Computed values

PBE0-D3(BJ) gives the gas-phase reaction BMe2(OEt) → BHMe2 + MeCHO (remark: not checked against measurements) a one-step enthalpic barrier at 298 K of 219.1 kJ/mol and a Δ‡S (one step, 298 K, 1 bar) of 1 J/(mol K).
PBEsol at r2SCAN's lattice gives the titanium-carbon pair (Ti(Si)–C(i)) in 4H-silicon carbide (P6_3mc, hexagonal) (4H polytype, charge 0, Cs symmetry, local vibrational mode: the 2nd highest of 3, an asymmetric Si-C-Ti stretch) (remark: may lie within the host's longitudinal optical band) a harmonic vibrational wavenumber of 965 cm^-1.
LDA on r2SCAN+rVV10 geometries gives (0001)-oriented wurtzite AlN between short-circuited carbon-terminated TaC(111) electrodes (8 cation layers thick, rock-salt TaC strained to match the film, abrupt interfaces, single domain) (remark: the same calculation in r2SCAN+rVV10 missed its lab check; includes any change in the interface's bonding) a change in electron Schottky barrier height on polarization reversal (P away from minus toward the electrode) of -1.55 eV.
RPBE//rev-vdW-DF2 gives the conversion of one adsorbed N2H4 to 2 adsorbed NH2 species on the molybdenum (110) surface precovered by (CH3)3CN at an areal density of 1.7 per nm² (simulation cell of 1.75 nm² in the surface plane) a barrier height from the adsorbed reactant to the transition state of 0.22 eV and a reverse E_a relative to isolated adsorbed products of 2.93 eV.
r2SCAN+rVV10 gives Si0.5Ge0.5(100)-(2×1), with one H on each dimer atom, after adsorbing 4.9 HF per nm² (1.23 nm² cell) (remark: a rebuilt layer, which a real surface needn't reach; one random arrangement of the alloy; this method missed its lab check on level shifts) a change in vacuum level on surface modification, aligned to the potential in the slab interior of 0.46 eV.
CCSD(T)//ωB97X-D3(BJ) gives the reaction SiCl2(OH)(g) → SiCl(OH)(g) + Cl(g) (remark: not checked against measurements) a bond strength (BDE, 0 K) of 2.65 eV.
RPBE//rev-vdW-DF2 predicts that the reaction Ru(acac)3* → Ru(acac)2* + acac* on Al-terminated RuAl(100) (acac: acetylacetonate) (remark: this method puts whole depositions too far uphill) has a reaction energy at infinite separation of the adsorbed species of -3.95 eV.
PBEsol ΔSCF on HSE06 geometries gives a Si atom (bonded to 4 O at 1.61 to 1.62 Å; 3.6 Å from the defect's centre; 3.3 Å into the amorphous SiO2 from the interface) at interstitial C (charge 0; 4.7 Å into the amorphous SiO2 from the interface) in a stack of SiO2-covered 4H-SiC(11-20) (remark: atoms' shifts narrowly missed their lab check; one small model of the interface; the frozen core made Si's shifts 12% too large in test molecules; includes this model's interface dipole) a Si 2p BE shift (reference: mean peak position inside defect-free 4H-SiC) of 2.36 eV, an initial-state (IS) core-level shift ΔE_IS of Si 2p, with the mean binding energy inside defect-free 4H-SiC taken as zero of 0.95 eV and a final-state contribution to the Si 2p core-level shift relative to the mean line inside defect-free 4H-SiC of 1.41 eV.
CCSD(T)-corrected RPA+rSE//r2SCAN+rVV10 gives RuCp2 adsorbed on amorphous SiO2 with 4.1 OH per nm² (molecular adsorption, coverage 0.69 nm⁻²) (remark: not checked against measurements; the cluster correction is less sure than usual; one small patch, and a learned potential made the glass; the surface is metastable, as it has a lower form) an adsorption energy, defined as E(adsorbate/surface) − E(surface) − E(free adsorbate) of -0.86 eV.
r2SCAN predicts that TiN (Fm-3m) (under a constant hydrostatic pressure of 4 GPa, in tension along [111], other stresses relaxed, stress and strain counted from the hydrostatic state) (remark: past the first instability in r2SCAN) has a lowest phonon frequency at 17.5% tensile strain (small-supercell wavevectors, translational modes excluded, negative if imaginary) of -1.52 THz, a lowest phonon frequency at 20% tensile strain (small-supercell wavevectors, translational modes excluded, negative if imaginary) of -2.88 THz, a lowest phonon frequency at 22.5% tensile strain (small-supercell wavevectors, translational modes excluded, negative if imaginary) of -3.76 THz, a lowest phonon frequency at 25% tensile strain (small-supercell wavevectors, translational modes excluded, negative if imaginary) of -6.26 THz and a lowest phonon frequency at 37.5% tensile strain (small-supercell wavevectors, translational modes excluded, negative if imaginary) of -13.44 THz.
CCSD(T)//ωB97X-D3(BJ) gives gaseous SiF(NH2) (name: amidofluorosilicon) (remark: not checked against measurements; the ion is at best metastable) an electron affinity (adiabatic) of -0.33 eV and a vertical photodetachment energy of the anion of 0.46 eV.
ωB97M-V//ωB97X-D3(BJ) gives gas-phase cleavage of the Pt⁺–F bond in PtF⁺ to give Pt⁺ and F (remark: not checked against measurements; includes a large, rough spin-orbit shift; a ground state's spin is unsure) a dissociation energy D_0 of 2.41 eV.
B3LYP-D4/C-PCM predicts that the 2nd Si-N hydrolysis intermediate (Si nitride model cluster: Si(NHSiH3)2(NH2)-NH2, assisting species: H3PO4, solvent: water) (3 further explicit waters, etchant at 1 mol/L, associative path; at this point: adduct) has a Si–N distance to the leaving group of 1.969 Å, a length of the new Si-O bond of 1.684 Å and an entering group–reaction centre–leaving group bond angle of 88 degrees.
r2SCAN + a Boltzmann-Landauer line model gives a polycrystalline fcc Rh interconnect line with no liner (trench depth = 2 × width, 295 K, diffuse wall scattering, grains as long as the line is wide) (remark: not checked against measurements; some of the line model's inputs missed their lab checks; the functionals differ widely on the bulk resistivity) a per-length wire resistance in a 8 nm wide trench of 984 Ω/μm, a per-length wire resistance in a 10 nm wide trench of 548 Ω/μm, a per-length wire resistance in a 15 nm wide trench of 195 Ω/μm, a per-length wire resistance in a 20 nm wide trench of 95.9 Ω/μm and a per-length wire resistance in a 50 nm wide trench of 11.5 Ω/μm.
harmonic transition-state theory on rev-vdW-DF2 predicts that the reaction SiCl2SiCl3* → SiCl3* + SiCl2* on Si-terminated NbSi2(10-12) (remark: this method missed its lab check on barriers; the saddle has no imaginary mode on a rigid slab) has a decadic logarithm of the forward rate coefficient in s⁻¹ at 200 °C of 7.9, a decadic logarithm of the forward rate coefficient in s⁻¹ at 300 °C of 8.7, a decadic logarithm of the forward rate coefficient in s⁻¹ at 400 °C of 9.2 and a 300 °C reverse rate constant per site at unit coverages, log10(k/s⁻¹) of 4.9.
LAK on r2SCAN geometries predicts that a Zn atom (bonded to 4 O; 3.44 Å from the defect) at an O vacancy (charge 0; the missing O was bonded to 1 In, 1 Ga and 1 Zn; nearest metals Ga at 1.5 Å, Zn at 1.8 Å, In at 1.8 Å, In at 3.4 Å and Zn at 3.4 Å) in melt-quenched amorphous InGaZnO4 (quench rate 3 K/ps) (remark: such values missed their lab check; a learned potential made the glass; the sign means little, as η is near 1) has a ⁶⁷Zn quadrupolar coupling constant C_Q of 20.8 MHz.
DD-PBE0 predicts that a substitutional nitrogen impurity (N_O) in amorphous In-Ga-Zn-O of composition In:Ga:Zn = 3:2:1 (In–O bond distances of 2.08, 2.13 and 2.27 Å at this oxygen site before the defect is introduced) (remark: a learned potential made the glass; not checked against measurements, and a related check on crystals missed; one site in one model) has a transition level (+1/−1) below E_c of 1.10 eV and a transition level (+1/−1) above E_v of 2.14 eV.
ωB97X-D3(BJ) predicts that gaseous GeMe2(OMe)2⁺ (doublet, cation of: dimethoxydimethylgermane) has a Hirshfeld charge q(Ge) of 0.60 e, a net Hirshfeld charge of each methyl (CH3) ligand of 0.06 e, a minimum q_Hirshfeld among the OMe ligands of -0.09 e, a highest sum of Hirshfeld atomic charges within one methoxide ligand of 0.36 e, a Hirshfeld spin population ρ_spin(Ge) of 0.01 and a Hirshfeld ρ_s per Me ligand of 0.01.
LAK on r2SCAN geometries gives a Ga atom (neighbours O at 1.85, 1.87 and 1.89 Å; nearest metal Ga at 2.86 Å; 1.81 Å from the defect) with the most spin in its sphere at an O vacancy holding one H (charge 0; as H on metal; the missing O was bonded to 3 Ga; nearest metals Ga at 1.7 Å, Ga at 1.8 Å, Ga at 2.1 Å, Ga at 3.4 Å and Ga at 3.4 Å) in amorphous Ga2O3 (remark: a learned potential made the glass; this form is never the stable one in HSE06) a s-like net spin within the atom's PAW radius of 0.133 electrons, a p component of the local spin magnetization in the PAW sphere of 0.117 electrons and a d-orbital spin population in the atom's PAW sphere of 0.002 electrons.
ωB97M-V//r2SCAN+rVV10 predicts that the reaction Ni(acac)* + F* → Ni vacancy + NiF(acac)(g) at a top Ni atom (originally bonded to 5 F) on (110)-oriented NiF2 surface (lateral cell area of 1.20 nm²) (remark: not checked against measurements) has an E_des of the etch product of 5.53 eV.
r2SCAN+rVV10 on rev-vdW-DF2 geometries predicts that an ordered monolayer of the thiol C11H24S (R-SH → RS* + ½ H2, R = undecyl) on bare Co(0001) (remark: not checked against measurements; a small difference, which magnifies errors) has an incremental reaction energy per added molecule (3.81 → 4.76 nm⁻², negative if exothermic) of -2.6 eV and an incremental reaction energy per added molecule (4.76 → 5.44 nm⁻², negative if exothermic) of -3.0 eV.
PBEsol on r2SCAN+rVV10 geometries gives a short-circuited capacitor of tetragonal P4mm BaTiO3(001) with TiN(001) electrodes (17 cation planes thick, ending in TiO2, rock-salt TiN strained to fit the film, abrupt single-domain model) (remark: the same calculation in r2SCAN+rVV10 missed its lab check; the electrode is strained by up to 6.1%; carriers spilled into the film in r2SCAN+rVV10, so barriers and fields reflect a pinned band edge, not the interface; includes any change in the interface's bonding) a change in electron Schottky barrier height on polarization reversal (P away from minus toward the electrode) of 0.18 eV.
rev-vdW-DF2 gives CCHCO adsorbed on the Ni (111) facet a Bader charge on the adsorbate (net) of -0.88 e, a ΔΦ (after minus before adsorption) at one adsorbate per 0.85 nm² of -0.11 eV and a maximum harmonic vibrational wavenumber of the adsorbate of 3023 cm^-1.
ωB97M-V without VV10//ωB97X-D3(BJ) predicts that gaseous SiF3(OAc) (name: (acetato)trifluorosilane) (remark: not checked against measurements) has an isotropic static electronic polarizability of 7.69 Å^3.
PBE0-D3(BJ) gives the gas-phase reaction MgI2 + H2O → MgI(OH) + HI (remark: not checked against measurements) a ΔH(298 K) of reaction of 86.9 kJ/mol and a reaction entropy at 298 K and 1 bar of 17 J/(mol K).
r2SCAN+rVV10 predicts that t-phase ZrO2 (P42/nmc) with 18.8% La (cation-site basis) and 4.69% compensating O vacancies (O-site basis) (zero external stress, random alloy modelled by one Zr26La6O61 SQS) (remark: the tetragonal cell is distorted, and is tetragonal only on average; nearer to cubic than to tetragonal) has a mass density of 6.125 g/cm^3 and an effective polar phonon wavenumber of 252 cm^-1.
optB88-vdW//rev-vdW-DF2 gives the elementary step Al(N(CH3)2)3* + TiI4* → Al(N(CH3)2)3I* + TiI3* on γ-TiAl(110) with Al termination (remark: this method puts whole depositions too far uphill; an adsorbed state has a lower form, perhaps behind a barrier) a reaction energy at infinite separation of the adsorbed species of -1.25 eV.
r2SCAN ΔSCF on r2SCAN+rVV10 geometries predicts that a Cl atom (bonded to Ta; Cl-Ta 2.30 Å) of intact adsorbed TaCl5 on clean Si(100)-p(2×2) surface with asymmetric dimers (adsorbed at a surface density of 0.85 × 10¹⁴ per cm²) (remark: its lab check passed, but had no case like this; partly dissociated, with a bond stretched by over 18%; at best metastable, as a reacted form is lower; less sure, as electrons probably drifted into a level that the hole pulls down; a charge-transfer final state, so the main line may lie higher) has a Cl 2p3/2 core ionization energy (relative to the vacuum level of the surface with no adsorbate, calibrated using one experimental peak) of 204.19 eV.
RPBE on rescaled rev-vdW-DF2 geometries gives Pt substituting for one Si atom at a depth of 0.6 Å in Co/Si-terminated CoSi(100) (remark: the same calculation in rev-vdW-DF2 missed its lab check on pure metals; the clean slab may be magnetic) a ΔE_sub (Pt from Pt(s), Si to Si(s)) of 1.39 eV.
r2SCAN (VASP) gives face-centered tetragonal indium (remark: not checked against measurements) a product of bulk resistivity and electron mean free path for current along a, with constant mean free path of 7.61 ×10⁻¹⁶ Ω m², a ρ₀λ product along c (constant mean free path approximation) of 7.13 ×10⁻¹⁶ Ω m² and a direction-averaged ρ₀λ product (constant mean free path approximation) of 7.45 ×10⁻¹⁶ Ω m².
PBEsol predicts that fcc Al Σ3(111)[1-10] symmetrical tilt grain boundary with Cu solute (A = 0.83 nm² per solute) (remark: the same calculation in r2SCAN missed its lab check) has a lowest segregation energy, referenced to a substitutional site in bulk Al (negative values favour segregation) of 0.01 eV.
optB88-vdW//rev-vdW-DF2 gives cymene adsorbed on Ru(0001) (cymene: p-cymene) (remark: the same calculation in rev-vdW-DF2 missed its lab check) an energy of adsorption (negative = exothermic) of -2.52 eV and a formation energy relative to CH4(g) and H2(g) of 6.02 eV.